Computed values

Be at an interstitial site neighboring a Li-on-Ga substitution in Ga1 N1 (charge +1, spin 1/2, about Cs symmetry, nucleus: Ga with 4 N at 1.89 to 2.03 Å and 1 Li at 2.28 Å, 2.03 Å from the atom with the most spin) was studied in DD-PBE0 on HSE06 geometries (remark: the isotropic part lacks core polarization), where its isotropic ⁶⁹Ga hyperfine coupling a equals -89.2 MHz and its axial ⁶⁹Ga hyperfine coupling b (A∥ = a + 2b) equals 3.70 MHz. CF3CHO on I-precovered Ir(111) (2.9 I/nm²) (lateral cell area: 1.03 nm²) was studied in r2SCAN+rVV10//rev-vdW-DF2 (remark: the same calculation in rev-vdW-DF2 missed its lab check on clean surfaces), where its adsorption energy (negative if bound) equals -1.51 eV and its change in adsorption energy from the clean surface (positive if weaker) equals -0.01 eV. Within RPBE//r2SCAN+rVV10, the etch step (*N)2(*NH)SiCl + H2O(g) → (*N)(*NH)SiCl(OH) + *NH (H2O breaking the Si-N back bond (to *N)) on β-Si3N4(0001) (Cl: 6.0 nm⁻², NH: 6.0 nm⁻²) (1.50 nm² slab model) (remark: r2SCAN+rVV10 missed its lab check on barriers) is found to have an activation barrier (from the adsorbed state) of 2.80 eV, a transition-state energy (relative to the separated reactants) of 2.83 eV and a reverse barrier of 1.94 eV. The reaction H2(g) + CH3* → H* + CH4(g) (exchange with a surface group; the molecule's H atom bonds to the surface group's C atom, and the rest of the molecule stays on the surface) at a surface In atom on otherwise clean InP(111)A-2×2 (a neighbouring P bears H, 1.80 nm² cell) was studied in transition-state theory on r2SCAN+rVV10 (remark: not checked against measurements), where its log10 of the rate of crossing the barrier in s⁻¹ (from the gas at 1 Torr, per free site, 400 °C) equals -5.5, its log10 of the rate of crossing the barrier in s⁻¹ (from the gas at 1 Torr, per free site, 550 °C) equals -3.9 and its log10 of the rate of crossing the barrier in s⁻¹ (from the gas at 1 Torr, per free site, 700 °C) equals -2.8. A Ge-on-Sb substitution in ordered AlSb0.5As0.5 (space group P-4m2, No. 115) (atomically ordered alloy) was studied in HSE06 hybrid DFT (remark: not converged with the cell's size; not checked against measurements), where its emission width at 300 K (electron capture at charge 0) equals 0.30 eV. Within HSE06 hybrid DFT, a Mg-on-Si substitution neighboring an Al-on-Si substitution in 4H-SiC (space group P6_3mc, No. 186) (4H polytype, charge 0, spin 3/2, on the hexagonal site of Si and the quasi-cubic site of Si, about Cs symmetry, nucleus: Si with 4 C at 1.86 to 1.89 Å, 3.69 Å from the atom with the most spin, mean of 2 alike) is found to have a net spin on the atom (in its Voronoi cell) of 0.002 electrons, a net s spin on the atom (in its PAW sphere) of -0.003 electrons, a net p spin on the atom (in its PAW sphere) of -0.004 electrons and a net d spin on the atom (in its PAW sphere) of 0.009 electrons. Within optB88-vdW//rev-vdW-DF2, the reaction CH3OH* → CH3* + OH* on Rh(211) precovered with 1.7 hfac per nm² (1.78 nm² cell, hfac: hexafluoroacetylacetonate) (remark: the same calculation in rev-vdW-DF2 missed its lab check on clean surfaces' barriers; the layer has a lower arrangement that the search missed; the search may have missed a lower arrangement of the layer; the clean surface's cell may differ in width) is found to have an energy of the transition state less that on the clean surface, both relative to the gas of -0.29 eV. An O atom (bonded to 4 In; 2.70 Å from the defect) at an O vacancy with one H 3.7 Å away (charge -1; as H on metal; the missing O was bonded to 3 In; the metals nearest to the vacant site are In at 1.9 Å, In at 2.0 Å, In at 2.4 Å, In at 2.7 Å and Zn at 4.0 Å) in amorphous indium zinc oxide with an atomic In:Zn ratio of 5:1 was studied in r2SCAN meta-GGA (remark: such values missed their lab check; a learned potential made the glass; the structure isn't a minimum in HSE06; it may ionize in a larger cell; metals trap two of the electrons, and in HSE06 such forms are almost never as stable as charge +1), where its quadrupole coupling C_Q of ¹⁷O equals -2.65 MHz and its field-gradient asymmetry η equals 0.69. Within HSE06 ΔSCF on r2SCAN+rVV10 geometries, a Cl atom (bonded to Si) of intact adsorbed Si(nPr)Cl3 on hydroxylated anatase TiO2(001), with 4.7 terminal OH per nm² (coverage 0.78 per nm²) (remark: its lab check passed, but had no case like this; the real surface's full reconstruction is left out) is found to have a core-level Cl 2p3/2 binding energy (from the vacuum level of the adsorbate-free surface, calibrated to one measured line) of 204.88 eV. Within r2SCAN meta-GGA, Bi on Al's site in ScAl (space group Pm-3m) (remark: not checked against measurements) is found to have a solution energy (against bulk Bi and bulk Al) of 1.13 eV. Within harmonic transition-state theory on optB88-vdW//rev-vdW-DF2, the reaction Al(N(CH3)2)2(Me-amd)* → Al(N(CH3)2)(Me-amd)* + N(CH3)2* on Al-terminated NiAl(100) (Me-amd: N,N'-dimethylacetamidinate) (remark: the same calculation in rev-vdW-DF2 missed its lab check on barriers; the barrier may be far too high, as the path may not begin at the reactant's lowest pose; no saddle, as the path falls straight to the products) is found to have a log10 of the forward rate constant in s⁻¹ (200 °C) of 5.4, a log10 of the forward rate constant in s⁻¹ (300 °C) of 6.7, a log10 of the forward rate constant in s⁻¹ (400 °C) of 7.6, a log10 of the backward rate constant in s⁻¹ (300 °C, per site at unit coverages) of 6.4 and a log10 of the reaction probability per collision from the gas (300 °C) of 0.0. Within r2SCAN-D4/SMD//B3LYP-D4, the aqueous cleavage of the Si-O bond of SiF-O at a corner of the cage Si4O6, whose other corners bear H (a cluster model of SiO2) by water (helped by H3PO4) (3 further explicit waters, etchant at 1 mol/L, associative path) (remark: this method missed its lab check) is found to have a Gibbs energy of the reactant complex relative to the separated reactants (25 °C) of 21.2 kJ/mol, a Gibbs energy of the first transition state relative to the separated reactants (Si-O forms, 25 °C) of 31.7 kJ/mol, a Gibbs energy of the first intermediate relative to the separated reactants (adduct, 25 °C) of 19.3 kJ/mol, a Gibbs energy of the second transition state relative to the separated reactants (2 H transfers, 25 °C) of 27.5 kJ/mol, a Gibbs energy of the second intermediate relative to the separated reactants (adduct, 25 °C) of 19.0 kJ/mol and a Gibbs energy of the third transition state relative to the separated reactants (Si-O breaks and H transfer, 25 °C) of 17.4 kJ/mol. H at an interstitial site neighboring a S-on-O substitution in monoclinic HfO2 (space group P2_1/c, No. 14) (oxygen site having 3 hafnium neighbours, mean distance 2.08 Å, excess of spin-up over spin-down worth 0 μB at charge +1 and 1 μB at charge 0) was studied in r2SCAN meta-GGA (remark: one charge is never the lowest (negative U); such values missed their lab check), where its relaxation energy (charge +1, from the geometry of charge 0) equals 0.77 eV, its Huang Rhys factor (charge +1, from the geometry of charge 0) equals 19, its effective phonon energy (charge +1, along the +1/0 configuration coordinate) equals 31 meV and its effective phonon energy (charge 0, along the +1/0 configuration coordinate) equals 21 meV. Within r2SCAN+rVV10, O-covered ZrN(100) at a coverage of 7.2 O atoms/nm², starting from the clean surface (A = 0.84 nm² per surface cell) (remark: a rebuilt layer, which a real surface needn't reach; the slab may be too thin) is found to have a mean Bader charge before the modification (surface Zr bonded to 1 O of the added atoms) of 1.99 e, a mean Bader charge after the modification (surface Zr bonded to 1 O of the added atoms) of 2.39 e, a mean length of the intact back bonds to N before the modification (surface Zr bonded to 1 O of the added atoms) of 2.268 Å and a mean length of the intact back bonds to N after the modification (surface Zr bonded to 1 O of the added atoms) of 2.259 Å. Within HISS, the Hf vacancy in ordered Hf0.5Zr0.5O2 (space group Pc, No. 7) (total spin moment of 1 μB in the -3 charge state and 0 μB in the -4 charge state) (remark: one charge is never the lowest (negative U); such values missed their lab check) is found to have a relaxation energy (charge -3, from the geometry of charge -4) of 1.74 eV, a Huang Rhys factor (charge -3, from the geometry of charge -4) of 48, an effective phonon energy (charge -3, along the -3/-4 configuration coordinate) of 33 meV, a relaxation energy (charge -4, from the geometry of charge -3) of 1.82 eV, a Huang Rhys factor (charge -4, from the geometry of charge -3) of 48 and an effective phonon energy (charge -4, along the -3/-4 configuration coordinate) of 35 meV. Within HSE06 hybrid DFT, a Cd-on-Ta substitution in anosovite-type Ta3N5 (site 8f (6 × N, mean bond length 2.09 Å)) (remark: this charge state isn't settled) is found to have a distance from the Cd atom to its nearest neighbour, N (charge -3) of 2.10 Å and a displacement of the Cd atom from the lattice site (charge -3) of 0.17 Å. Within PBEsol ΔSCF on r2SCAN+rVV10 geometries, a B atom (in B2H5; bonded to 3 H and B, and to Al of the surface) of the adsorbed product of the step B2H6 → H* + B2H5* (B2H6 dissociates at its B-H bond) on bare Al(111) (coverage 0.91 per nm²) (remark: its lab check passed, but had no case like this; the product may have lower forms) is found to have a core-level B 1s binding energy (from the Fermi level, calibrated to one measured line) of 189.40 eV. Within rev-vdW-DF2, a bilayer of H-MoSTe (S-Mo-Te from the bottom) in AbA BcB stacking (site letters run upward through the stack, cations lowercase and anions uppercase) (remark: not checked against measurements; rough, as the gap is nearly or fully closed; sensitive to the choice of valence shells) is found to have an interlayer spacing between the facing atomic planes of 3.145 Å. Within optB88-vdW//rev-vdW-DF2, the decomposition of chemisorbed or physisorbed AlCl3F to surface-bound AlCl3 and F on Al/Ru-terminated RuAl(110) (remark: the same calculation in rev-vdW-DF2 missed its lab check; DFT didn't follow the whole path) is found to have an activation barrier from the adsorbed reactant of 0.80 eV. SnO2 (P42/mnm) with V on 4.17% of the Sn sites (1.1×10²¹ cm⁻³) (periodic array of neutral dopants, at the undoped r2SCAN lattice, no spin-orbit coupling) was studied in r2SCAN meta-GGA (remark: not checked against measurements), where its shift of the valence band edge on doping (aligned at the host's cores) equals 0.041 eV, its spectral weight kept by the valence band edge equals 98 %, its share of the valence band edge on V equals 0.0 %, its spin splitting of the valence band edge (minority minus majority) equals -0.013 eV, its shift of the conduction band edge on doping (aligned at the host's cores) equals 0.128 eV and its spectral weight kept by the conduction band edge equals 96 %. Within ωB97M-V//ωB97X-D3(BJ), gaseous Ge(hmds)2 (name: bis(bis(trimethylsilyl)amido)germanium) is found to have a Ge 4p share of the extra electron's orbital in the relaxed anion of 86 %, a N 2p share of the extra electron's orbital in the relaxed anion of 6 % and a root-mean-square radius of the extra electron's orbital in the relaxed anion of 2.0 Å. Within DFT (PBEsol), the band of the free O-H stretch of hydrogen-bonded OH2 bonded to La (one mode per cell) at the reacting site after the step La-O-H* + Hf(NMe2)4 → La-O-Hf(NMe2)3* + HNMe2 (earlier: LaCp3 binds at O-H and loses Cp as CpH, then H2O replaces the grafted group's Cp with OH, releasing CpH (twice)) on α-cristobalite SiO2(101) with 4.9 single silanols per nm² (1.6 nm² cell) (remark: not checked against measurements; another conformer than in r2SCAN+rVV10; other bonds also changed, which the equation doesn't show; the product may have lower forms) is found to have an infrared intensity (per cell, field normal to the surface) of 19 km/mol. Within PBE0-D3(BJ) on r2SCAN+rVV10 geometries, the reaction Zr-O + CH3OH → Zr-OCH3 + H-O of one molecule with one Zr-O bond in amorphous ZrO2 (at one 2.05 Å bond picked as typical, with the attacked Zr bonded to 6 O, and the leaving O to 3 Zr at angles of 99° and 125° to the bond) (remark: a learned potential made the glass; the molecule splits at another bond first) is found to have a calculated gap of the cell at Γ (in the product) of 5.82 eV. The band of the skeletal bend at N bonded to two C and Ge (mixed with the skeletal bend at Ge bonded to three Ge and N; the higher in wavenumber of 2 such; one mode per cell) at the reacting site after the step Ge-H* + Hf(NEtMe)4 → Ge-NEtMe* + HfH(NEtMe)3 on H-passivated Ge(100)-2×1 surface made up of H–Ge–Ge–H dimers (A_cell = 1.3 nm²) was studied in rev-vdW-DF2 (remark: not checked against measurements; the product may have lower forms), where its infrared intensity (per cell, field normal to the surface) equals 0.1 km/mol.